First-principles data

* SnSi7 (P-43m): optB88-vdW volume 22.1 Å^3/atom